First-principles data

the reaction Al(CH3)3Cl* → Al(CH3)2Cl* + CH3* on Al-terminated D023-ZrAl3(110) by r2SCAN+rVV10//rev-vdW-DF2 (remark: this method puts whole depositions too far uphill) -> ΔE_r (each adsorbed species calculated separately) -0.75 eV
amorphous LaAlO3, reaction Al-O + H2O → Al-OH + H-O of one molecule with one Al-O bond, at one 1.76 Å bond picked for a low transition state and for a low product, with the attacked Al bonded to 4 O, and the leaving O to 2 Al and 1 La at angles of 95° and 121° to the bond by r2SCAN+rVV10 (remark: this method missed its lab check on reaction energies; a learned potential made the glass; other bonds change too; the search is unsure in glasses with a metal; the attacked bond doesn't fully break; the energy may include a settling of the glass) -> net reaction energy E_rxn (reference: molecule in vacuum and empty glass matrix, negative values favorable) -1.64 eV
surface reaction H2(ad) → 2 H(ad) on Rh(111) with coadsorbed NH (7.9 nm⁻²), surface cell area 1.01 nm² by r2SCAN+rVV10//rev-vdW-DF2 (remark: not checked against measurements; the slab's lower magnetic state isn't used) -> ΔE_r (each adsorbed species calculated separately) -0.31 eV
amorphous Si2N2O with 1.7 NH2, 3.4 OH and 3.4 NH per nm², etch step (*N)(*O)2Si(NH2) + H2O(g) → (*O)2Si(NH2)(OH) + *NH (H2O breaking the Si-N back bond), at the Si that starts bonded to O at 1.63, O at 1.64, N at 1.71 and N at 1.72 Å, whose 1.72 Å bond breaks, 1.18 nm² cell by HSE06-D3(BJ)//r2SCAN+rVV10 (remark: not checked against measurements; its edge-sharing tetrahedra may be unusually reactive; one patch of a glass that a learned potential made; one site of one small amorphous model; the surface is metastable, as it has a lower form) -> energy change on forming the product from the separated reactants 0.06 eV
SiClCH3* → SiCH3* + Cl* on the Ni/Si-terminated NiSi(010) surface (lattice parameters b < a < c) by r2SCAN+rVV10//rev-vdW-DF2 (remark: not checked against measurements) -> ΔE_r (each adsorbed species calculated separately) -0.24 eV
bond scission step Si(CH3)(OC(CH3)(CHC(CH3)(O)))(a) → SiOC(CH3)(CHC(CH3)(O))(a) + CH3(a) on the Pt(111) facet by RPBE//rev-vdW-DF2 (remark: not checked against measurements) -> ΔE_r (each adsorbed species calculated separately) 0.72 eV
otherwise adsorbate-free AlN(10-10) surface, reaction H* + H* → H2(g) (recombinative desorption) at two top atoms that face each other across a trough (Al-H and N-H), 1.23 nm² surface cell by HSE06-D3(BJ)//r2SCAN+rVV10 (remark: not checked against measurements) -> net reaction energy to the desorbed, separated products 1.47 eV, ΔE_r to the adsorbed product state, prior to desorption 1.15 eV, energy needed to release the adsorbed product into the gas phase 0.31 eV
slab of Si(110) whose top-layer atoms are each capped with one H, etch step (*Si)(*SiH)2Si• + SF4(g) → (*Si)(*SiH)2SiF + SF3(g) (the dangling bond taking F from SF4), 1.25 nm² surface cell by r2SCAN+rVV10 (remark: not checked against measurements; a structure isn't fully relaxed) -> energy of the separated products relative to the separated reactants -1.73 eV, energy required to desorb the volatile reaction product 0.21 eV
x = 1.75 composition of a-SiOₓ modeled by Si40O70, reaction Si-O + H2 → Si-H + H-O of one molecule with one Si-O bond, a single typical 1.61 Å bond between the attacked Si (bound to 4 O) and the leaving O (bound to 2 Si, bond angle 123°) by rev-vdW-DF2 on r2SCAN+rVV10 geometries (remark: the same calculation in r2SCAN+rVV10 missed its lab check on reaction energies; the glass is a bond-switching model) -> net reaction energy E_rxn (reference: molecule in vacuum and empty glass matrix, negative values favorable) 1.81 eV
amorphous SiOC (9 at.% C, no H, modeled as Si42C10O64), reaction Si-C + H2S → Si-SH + H-C of one molecule with one Si-C bond, single typical site, bond length 1.89 Å, target Si coordination: 2 O and 2 C, leaving C coordination: 4 Si, angles to the bond at C: 82°, 112°, 120° by r2SCAN on r2SCAN+rVV10 geometries (remark: the same calculation in r2SCAN+rVV10 missed its lab check on reaction energies; the glass is a bond-switching model) -> net reaction energy E_rxn (reference: molecule in vacuum and empty glass matrix, negative values favorable) 1.82 eV
OSG network (SiCOH) of composition Si32C16O48H32 whose bridging units are 25% CH2, reaction Si-C + H2S → Si-SH + H-C of one molecule with one Si-C bond, one bond chosen as representative, 1.86 Å long, coordination 2 O + 2 C at the attacked Si and 2 H + 2 Si at the leaving C, angles to the bond at that C 107°, 110°, 115° by rev-vdW-DF2 on r2SCAN+rVV10 geometries (remark: the same calculation in r2SCAN+rVV10 missed its lab check on reaction energies; the glass is a bond-switching model) -> net reaction energy E_rxn (reference: molecule in vacuum and empty glass matrix, negative values favorable) 0.65 eV
the reaction AlH(CH3)Cl* → AlH(CH3)* + Cl* on Al/Cu-terminated η2-CuAl(001) (axes b < c < a) by r2SCAN+rVV10//rev-vdW-DF2 (remark: this method puts whole depositions too far uphill) -> ΔE_r (each adsorbed species calculated separately) 0.19 eV
CH3CC(a) → CH2CC(a) + H(a) on the Al-terminated (100) face of NiAl by rev-vdW-DF2 (remark: not checked against measurements) -> ΔE_r (each adsorbed species calculated separately) -0.27 eV
the reaction CH3CH2OH* → CH2CH2OH* + H* on Ru(0001) precovered with 1.3 cod per nm², 1.59 nm² cell, cod: 1,5-cyclooctadiene by rev-vdW-DF2 (remark: not checked against measurements) -> ΔE_r (each adsorbed species calculated separately) -0.17 eV
CH3OH* dissociation to CH2OH* + H* on O/Mo(110) with 8.0 O atoms/nm², surface cell area 1.12 nm² by optB88-vdW//rev-vdW-DF2 (remark: not checked against measurements) -> ΔE_r (each adsorbed species calculated separately) 0.15 eV
reaction Al(iPr-amd)(CH3)* → Al(iPr-amd)* + CH3* on Al-terminated Ni2Al3(10-11), iPr-amd: N,N'-diisopropylacetamidinate by RPBE//rev-vdW-DF2 (remark: this method puts whole depositions too far uphill) -> ΔE_r (each adsorbed species calculated separately) 0.30 eV
non-crystalline WO3, reaction W-O + H2O → W-OH + H-O of one molecule with one W-O bond, a single typical 1.83 Å bond between the attacked W (bound to 6 O) and the leaving O (bound to 2 W, bond angle 112°) by r2SCAN on r2SCAN+rVV10 geometries (remark: the same calculation in r2SCAN+rVV10 missed its lab check on reaction energies; a learned potential made the glass; its cells are open ones, with large voids; the search is unsure in glasses with a metal; the attacked bond doesn't fully break) -> net reaction energy E_rxn (reference: molecule in vacuum and empty glass matrix, negative values favorable) 0.08 eV
fluorinated alpha-Al2O3(0001), 15.3 F/nm², ligand transfer F* + SiCl4 → Cl* + SiFCl3, which hands Cl to a top Al atom (originally bonded to 3 O and 3 F; already with 2 Cl in place of as many F), 1.37 nm² surface cell by RPBE//r2SCAN+rVV10 (remark: not checked against measurements; a surface atom is also pulled from its site) -> energy of reaction from the isolated reactants to the adsorbed products, without desorption 1.32 eV
reaction MoF5* + H* → MoF4* + HF* on Si-terminated Mo5Si3(110) by RPBE//rev-vdW-DF2 (remark: this method puts whole depositions too far uphill) -> ΔE_r (each adsorbed species calculated separately) 0.95 eV
H transfer from adsorbed CH3OH to the surface, leaving adsorbed CH3O, on Ir(211) already bearing 1.6 MeCp ligands per square nanometer, surface cell area 1.82 nm² by optB88-vdW//rev-vdW-DF2 (remark: not checked against measurements) -> ΔE_r (each adsorbed species calculated separately) -0.74 eV
amorphous Si3N4 with NH2 and NH surface densities of 4.3 and 4.3 nm⁻², etch step (*N)2(*NH)SiF + HF(g) + NH3(g) → (*N)(*NH)SiF2 + *NH + NH3(g) (HF breaking the Si-N back bond (to *N), with NH3 as the proton's relay), 1.16 nm² slab cell, reaction at the Si with starting bonds of 1.61 Å to F and 1.70, 1.78 and 1.82 Å to N, of which the 1.78 Å one is cleaved by r2SCAN+rVV10 (remark: not checked against measurements; its edge-sharing tetrahedra may be unusually reactive; one patch of a glass that a learned potential made; one site of one small amorphous model; other bonds change too; the surface is metastable, as it has a lower form) -> energy of the separated products relative to the separated reactants -1.39 eV, ΔE_rxn from isolated reactants to adsorbed products (before desorption) -1.65 eV
non-crystalline Hf2Si2O5N2, reaction Si-O + H2 → Si-H + H-O of one molecule with one Si-O bond, at one 1.59 Å bond picked as typical, with the attacked Si bonded to 2 O and 2 N, and the leaving O to 1 Si and 1 Hf at an angle of 171° to the bond by r2SCAN+rVV10 (remark: this method missed its lab check on reaction energies; a learned potential made the glass; the search is unsure in glasses with a metal; the attacked bond doesn't fully break) -> net reaction energy E_rxn (reference: molecule in vacuum and empty glass matrix, negative values favorable) 1.27 eV
reaction Ta((CH3)3CN)(N(CH3)2)2(NH2)* → Ta((CH3)3CN)(N(CH3)2)2* + NH2* on N-terminated ε-TaN(10-11) by optB88-vdW//rev-vdW-DF2 (remark: this method puts whole depositions too far uphill) -> ΔE_r (each adsorbed species calculated separately) -1.11 eV
TiSi2(131) surface step SiBrCl3(ad) → SiBrCl2(ad) + Cl(ad) (Strukturbericht C54, Si/Ti-terminated, cell edges a < b < c) by r2SCAN+rVV10//rev-vdW-DF2 (remark: not checked against measurements) -> ΔE_r (each adsorbed species calculated separately) -2.52 eV
Ge(111), with one F on each top Ge atom, etch step (*Ge)2GeF2 + Br(g) → (*Ge)GeBrF2 + *Ge• (Br• breaking the Ge-Ge back bond; once the site has reacted with 1 F2), 1.25 nm² cell by RPBE//r2SCAN+rVV10 (remark: not checked against measurements; an adsorbed atom starts beneath the surface; its electronic state is in doubt; without the halogen atom's spin-orbit coupling) -> energy of the product relative to the separated reactants -1.29 eV
reaction HfCpCl3* → HfCl3* + (Cp)* on Hf/N-terminated HfN(100) by RPBE//rev-vdW-DF2 (remark: this method puts whole depositions too far uphill) -> ΔE_r (each adsorbed species calculated separately) 0.44 eV
bond scission in Mo(NH3)P(PF3)2* to give MoP(PF3)2* and NH3* on a β-Mo2N(001) slab terminated by Mo and N atoms by RPBE//rev-vdW-DF2 (remark: this method puts whole depositions too far uphill; the program warned about an electronic state) -> ΔE_r (each adsorbed species calculated separately) 0.22 eV
otherwise clean GaAs(110), reaction CH3* + H* → CH4(g) (recombinative desorption) at two bonded surface atoms (Ga-CH3 and P-H), 1.35 nm² cell by rev-vdW-DF2//r2SCAN+rVV10 (remark: not checked against measurements) -> net reaction energy to the desorbed, separated products 0.06 eV, ΔE_r to the adsorbed product state, prior to desorption -0.08 eV, energy needed to release the adsorbed product into the gas phase 0.15 eV
amorphous Ta2O5 with 4.7 OH per nm², reaction O-H* + O-AlMeCl* → (O)2AlCl* + CH4 (later ligand exchange; following O-H* + AlMe2Cl → O-AlMeCl* + CH4; the grafted Al is bonded to one O and two OH of the surface), 1.27 nm² cell by r2SCAN+rVV10 (remark: not checked against measurements; one patch of a glass that a learned potential made) -> net reaction energy to the desorbed, separated products -0.24 eV, ΔE_rxn (separated products, best site found) -0.49 eV, ΔE_r to the adsorbed product state, prior to desorption -0.45 eV, energy needed to release the adsorbed product into the gas phase 0.21 eV
non-crystalline TeO2, reaction Te-O + H2O → Te-OH + H-O of one molecule with one Te-O bond, a single typical 1.86 Å bond between the attacked Te (bound to 4 O) and the leaving O (bound to 2 Te, bond angle 156°) by rev-vdW-DF2 on r2SCAN+rVV10 geometries (remark: the same calculation in r2SCAN+rVV10 missed its lab check on reaction energies; a learned potential made the glass) -> net reaction energy E_rxn (reference: molecule in vacuum and empty glass matrix, negative values favorable) 0.23 eV
non-crystalline ZnSnO3, reaction Zn-O + HF → Zn-F + H-O of one molecule with one Zn-O bond, at one 2 Å bond picked for a low transition state and for a low product, with the attacked Zn bonded to 4 O, and the leaving O to 1 Zn and 2 Sn at angles of 102° and 117° to the bond by r2SCAN on r2SCAN+rVV10 geometries (remark: the same calculation in r2SCAN+rVV10 missed its lab check on reaction energies; a learned potential made the glass; other bonds change too; the search is unsure in glasses with a metal; the molecule falls apart with no barrier; the attacked bond doesn't fully break; includes a lasting rearrangement of the glass) -> net reaction energy E_rxn (reference: molecule in vacuum and empty glass matrix, negative values favorable) -1.52 eV
the reaction SiHCl3* → SiHCl2* + Cl* on Si-terminated CoSi2(111) precovered with 3.6 CO per nm², 1.12 nm² cell by optB88-vdW//rev-vdW-DF2 (remark: not checked against measurements) -> ΔE_r (each adsorbed species calculated separately) -0.31 eV